When the C_Si–Sb_Si center in diamond cubic silicon (charge -1, Cs but nearly C3v symmetry, local vibrational mode: the 2nd highest of 2) is calculated with PBEsol at r2SCAN's lattice, the harmonic mode frequency ω (64-site supercell, Brillouin zone sampled at one point) is 672 1/cm.
When Ru(cymene)(chd) adsorbed on Ru(0001) precovered with 0.6 cymene per nm² (1.59 nm² cell, chd: 1,3-cyclohexadiene, cymene: p-cymene) is calculated with RPBE//rev-vdW-DF2 (remark: the same calculation in rev-vdW-DF2 missed its lab check on clean surfaces), the adsorption energy (negative values indicate binding) is 1.58 eV and the change in adsorbate binding energy from the clean surface (positive = weakened, negative = strengthened) is 0.55 eV.
We ran B2GP-PLYP-D3(BJ)//ωB97X-D3(BJ) on gaseous MnS (name: manganese monosulfide) (remark: not checked against measurements) and found that its first vertical ionization energy is 8.06 eV, its adiabatic ionization energy is 7.93 eV and its vertical EA is 1.69 eV.
We ran r2SCAN meta-GGA on an O atom (bonded to 3 In and 1 Ga; 2.61 Å from the defect) at an O vacancy (charge 0; the missing O was bonded to 3 In; nearest metals In at 1.8 Å, In at 2.0 Å, In at 2.6 Å, Ga at 3.4 Å and Ga at 4.0 Å) in amorphous 1:2:1 indium-gallium-zinc oxide (remark: not checked against measurements; a learned potential made the glass; includes a lasting rearrangement of the glass; with the core hole its sign may differ) and found that its initial-state O 1s core-level binding energy shift relative to the O average in the defect-free film is 0.27 eV and its initial-state ΔBE(O 1s) vs. the same atom without the defect is 0.35 eV.
We ran rev-vdW-DF2 on the reaction Ir(MeCp)(chd)* → Ir(cyclo[CH2CHCHCHCHCH])(MeCp)* + H* on Ir(111) precovered with 7.4 O per nm² (1.61 nm² cell, chd: 1,3-cyclohexadiene) (remark: this method missed its lab check on clean surfaces' barriers; an adsorbed state may be short-lived) and found that its intrinsic activation energy of the surface step, from the adsorbed reactant is 0.32 eV.
We ran vdW-DF2 on HBr adsorbed on the bare (111) facet of Ni (coverage 1.20 per nm², intact) (remark: the same calculation in r2SCAN+rVV10 missed its lab check; at best metastable, as a reacted form is lower in r2SCAN+rVV10) and found that its E_ads (negative for stable adsorption) is -0.23 eV.
We ran CCSD(T)//ωB97X-D3(BJ) on the gas-phase dissociative ionization e⁻ + AlCl2(NMe2) → AlCl2 + NMe2⁺ + 2 e⁻ (remark: not checked against measurements; a ground state's spin is unsure; the ion is taken intact, though it has a lower isomer) and found that its thermochemical threshold at 0 K is 13.02 eV.
We ran HSE06 (partly with r2SCAN force constants) + T-matrix and Boltzmann transport on Mg_Al in zinc-blende aluminium phosphide (charge -1, no free-carrier scattering) (remark: the same calculation in r2SCAN missed its lab check on dopants that give free carriers; the defect's scattering is probably a little low) and found that its concentration of defects at which the phonon thermal conductivity at 300 K falls by 10% is 2.1e+19 per cm³ and its concentration of defects at which the phonon thermal conductivity at 300 K falls by 50% is 3.5e+20 per cm³.
When a surface Si atom (bonded to 3 Co and 3 Si, and to O of the adsorbate; 0.1 Å below the adsorbate-free surface's top heavy atom) beside intact adsorbed HCOOH on adsorbate-free (111) surface of CoSi2 with Si/Co/Si as its top three atomic layers (coverage 0.91 per nm²) is calculated with r2SCAN+rVV10 (remark: at best metastable, as a reacted form is lower), the shortest Si–Co bond is 2.26 Å, the maximum bond distance r_max(Si–Co) is 2.28 Å, the d_min(Si–Si) is 2.57 Å, the length of the longest silicon–silicon bond is 2.59 Å and the substrate–adsorbate bond distance d(Si–O) is 1.84 Å.
We ran r2SCAN+rVV10 on a superlattice of alternating rutile TiO2 and SnO2 layers in the (110) orientation (1 and 3 cation planes in turn, stress-free, space group Pm) (remark: not checked against measurements) and found that its mean titanium–ligand distance is 1.948 Å, its shortest Ti bond length is 1.815 Å, its effective coordination number (ECN) of titanium is 5.1, its Δr_max(Ti) from the ideal site is 0.23 Å, its mean tin–ligand distance is 2.051 Å and its shortest Sn bond length is 2.042 Å.
We ran scalar-relativistic LDA on an isolated pair of neutral Cd and Hf atoms (lowest electronic state found, relative to the separate atoms) (remark: not checked against measurements) and found that its two-body interaction energy at 0.9 Å separation is 401.8 eV and its two-body interaction energy at 1 Å separation is 248.4 eV.
We ran ωB97X-D3(BJ) on the gas-phase reaction SiCl3(CH2CH2CH3) + Si(OOH)(OSiH3)3 → Si(OSiH3)3(OOSiCl2(CH2CH2CH3)) + HCl (second reactant: a molecular model of a hydroperoxide; surface modeled: silica) and found that its entropy of activation at 298 K and 1 bar (singlet pathway, from separated reactants) is -216.7 J/(mol K) and its ZPE(TS) − ΣZPE(isolated reactants) for the singlet path is -1.2 kJ mol⁻¹.
When one Ar atom in vitreous AlN (at one cell's lowest site, centred 0.78 Å from the nearest atom of the undisturbed glass, closest contact Ar to Al 2.52 Å) is calculated with r2SCAN on r2SCAN+rVV10 geometries (remark: not checked against measurements; a learned potential made the glass; bonds of the glass change), the dissolution energy (referenced to the free gas, negative if favorable) is 3.19 eV.
When the reaction MoCl5 → MoCl4* + Cl* at a full inhibitor layer of acetic acid (bound by AcOH + OH* → C2H3O2* + H2O; 5.7 per nm²) on model of the native oxide film on cobalt, wurtzite CoO(0001) with bridging OH at a surface density of 5.7 nm⁻² (1.40 nm² cell) is calculated with rev-vdW-DF2//r2SCAN+rVV10 (remark: not checked against measurements; a surface atom is drawn up, over an unknown barrier; this method nearly closes the oxide's gap), the reaction energy from the separated reactants to the adsorbed products is -0.65 eV.
When a pair of neutral Ca and Br atoms in vacuum (lowest electronic state found, the interaction energy over the bare nuclei's repulsion) is calculated with scalar-relativistic r2SCAN (remark: not checked against measurements), the screening function at r = 0.25 Å is 0.190, the screening function at r = 0.3 Å is 0.149, the screening function at r = 0.35 Å is 0.120, the screening function at r = 0.4 Å is 0.0986, the screening function at r = 0.45 Å is 0.0788 and the screening function at r = 0.5 Å is 0.0631.
We ran LAK + Landauer transport on the L12 Al3Sc(111) / 4 atomic planes of hcp Ti(0001) / L12 Al3Sc(111) junction (listed from the bottom up, matched at 1:4:1 surface cells, strained by up to 1%, close-packed rows parallel, the two leads aligned) (remark: the same calculation in r2SCAN missed its lab check on sharp joins of pure metals; an idealized interface) and found that its areal resistance is 7.56 fΩ m², its mean probability of electron backscattering at the interface is 80.4 % and its ballistic Landauer conductance per unit area is 0.1064 ×10¹⁵ S/m².
We ran r2SCAN+rVV10 on Ge-doped antipolar orthorhombic Pbca ZrO2 with 6.25% of the cation sites occupied by Ge (clamped to the polar phase's (111) plane at -1% biaxial strain, in its own lowest orientation, one quasi-random Zr30Ge2O64 cell) and found that its effective CN of Ge is 5.8, its mean Ge bond length is 1.945 Å, its effective CN of Zr is 6.8, its mean Zr bond length is 2.144 Å, its effective CN of O is 3.3 and its mean O bond length is 2.125 Å.
When the dissociative step AlF → Al + F with all species adsorbed on Al/Rh-terminated RhAl(110) is calculated with RPBE//rev-vdW-DF2 (remark: this method puts whole depositions too far uphill), the reaction energy for separately adsorbed reactants and products is 1.56 eV.
When 2H-MoSe2 (P63/mmc) doped on the Se site to P/(P + Se) = 6.25% (2.0×10²¹ cm⁻³) (bulk layered crystal, periodic array of neutral dopants, at the undoped r2SCAN+rVV10 lattice, no spin-orbit coupling) is calculated with LAK on r2SCAN+rVV10 geometries (remark: the same calculation in HSE06 missed its lab check), the calculated hole-induced band gap change in the pristine host (jellium model, equal carrier density) is 0.002 eV, the Drude effective mass of the pure host with as many valence-band holes on a homogeneous negative background is 1.07 mₑ and the unscreened plasma energy E_p of the host crystal with the same hole density compensated by jellium instead of dopant ions is 1.61 eV.
When Al(Me-amd)(C2H5) adsorbed on Al-terminated θ-CuAl2(001) (Me-amd: N,N'-dimethylacetamidinate) is calculated with RPBE//rev-vdW-DF2 (remark: the same calculation in rev-vdW-DF2 missed its lab check), the E_f (vs. Al(s), CH4(g), NH3(g), H2(g)) is 5.83 eV.
When the reaction Mo(NH3)F4* → Mo(NH2)F4* + H* on Mo/N-terminated β-Mo2N(001) is calculated with RPBE//rev-vdW-DF2, the intrinsic activation energy of the surface step, from the adsorbed reactant is 1.18 eV.
When an O vacancy near an interface of the HfO2/SiO2/Si(001) stack (2.6 Å into the amorphous SiO2 from interface 4, the lower (001) face of Si against SiO2, at a site bonded to 2 Si) is calculated with HSE06 hybrid DFT (remark: one site in one model; one charge is only metastable; includes a wider rearrangement of the stack; not converged with the cell's size; this method missed its lab check; includes rebonding), the 1D configuration coordinate offset ΔQ, charge states +1/0 is 17.2 amu^½ Å.
We ran r2SCAN+rVV10//rev-vdW-DF2 on the reaction CH3CHO* → CH3CO* + H* on Al-terminated RuAl(100) (remark: the same calculation in rev-vdW-DF2 missed its lab check) and found that its intrinsic activation energy of the surface step, from the adsorbed reactant is 0.72 eV and its apparent activation barrier, referenced to the gas-phase reactant is -0.87 eV.
We ran ωB97M-V//ωB97X-D3(BJ) on gaseous BiI (name: bismuth monoiodide) (remark: a ground state's spin is unsure) and found that its Bi-centred 6p character of the orbital holding the additional electron in the structurally relaxed anion is 93 %, its I-centred 5p character of the orbital holding the additional electron in the structurally relaxed anion is 6 % and its RMS radius of the excess-electron orbital in the relaxed anion is 2.1 Å.
We ran HSE06 (relaxed in HSE06) on H_i in a-In-Zn-O (In:Zn = 2:1) (remark: a learned potential made the glass; not checked against measurements) and found that its standard deviation over sites of the lowest single-hop barrier for proton transfer to another O, charge +1 is 0.31 eV.
When a Zn atom (bonded to 4 O; 2.68 Å from the defect) at interstitial H (charge -1; as a hydroxyl; nearest metals In at 2.5 Å, Zn at 2.7 Å, In at 2.7 Å, In at 2.8 Å and In at 3.1 Å) in amorphous 3:1:1 indium-gallium-zinc oxide is calculated with r2SCAN meta-GGA (remark: such values missed their lab check; a learned potential made the glass; it may ionize in a larger cell; metals trap two of the electrons, and in HSE06 such forms are almost never as stable as charge +1; includes a lasting rearrangement of the glass), the ⁶⁷Zn NQCC (C_Q) is 20.6 MHz and the asymmetry parameter η of the electric field gradient tensor is 0.10.
We ran B3LYP-D4/C-PCM on the first transition state in the aqueous cleavage of the Ge-Ge bond of Ge(GeH3)(OH)2-GeH3 (a cluster model of germanium) by HF2⁻ with NH4⁺ (3 further explicit waters, etchant at 1 mol/L, its parts already together, direct path with no adduct; at this point: Ge-F forms and Ge-Ge breaks) and found that its Ge(central)–Ge(leaving) bond length is 3.543 Å, its magnitude of the imaginary wavenumber is 51 1/cm, its length of the forming Ge–F bond is 1.823 Å and its bond angle between the attacking and departing groups is 165 °.
We ran DD-PBE0 on HSE06 geometries on Re on Ga's site in InGaZnO4 (P2/m) (Ga and Zn ordered in rows, charge +3, spin 1/2, about Cs symmetry, nucleus: In with 6 O at 2.14 to 2.38 Å, 3.74 Å from the atom with the most spin) (remark: the isotropic part lacks core polarization) and found that its A_iso(¹¹⁵In) is 19.7 MHz and its axial component of the ¹¹⁵In hyperfine tensor, (A∥ − a_iso)/2 is 4.03 MHz.
When one H2O molecule in borophosphosilicate glass (BPSG) with 3 B and 2 P atoms per 14 Si atoms (Si28B6P4O75 cell) (at one cell's lowest site, centred 2.81 Å from the nearest atom of the undisturbed glass, closest contact H to O 1.88 Å) is calculated with PBE0-D3(BJ) on r2SCAN+rVV10 geometries (remark: not checked against measurements; the glass is a bond-switching model), the dissolution energy (referenced to the free gas, negative if favorable) is -0.60 eV.
When Pd6P (P21/c) is calculated with rev-vdW-DF2 (remark: not checked against measurements; counts from a falsely ferromagnetic state of an element), the harmonic formation enthalpy at 298 K relative to solid Pd and black P is -0.299 eV atom⁻¹.
When the band of the O-H stretch of OH bonded to Hf (2 modes per cell) at the reacting site before the step Mo(CO)6 → Mo(CO)5* + CO on hydroxylated monoclinic HfO2(-111), with 2.3 terminal OH and 2.3 bridging OH per nm² (1.3 nm² cell) is calculated with rev-vdW-DF2 (remark: not checked against measurements), the infrared intensity per cell for polarization perpendicular to the surface is 24 km/mol.
We ran r2SCAN + one-dimensional multiphonon theory with HSE06 coupling on interstitial Rh in α-Al2O3 (R-3c) (net spin 1 μB at charge 0 and 0 μB at charge -1) (remark: one vibration describes it poorly; depends on where the coupling is taken; such values missed their lab check badly, and real capture can be far faster) and found that its σ_n(T = 300 K) for direct multiphonon capture of an electron at a defect of charge 0 is 2.6e-14 cm².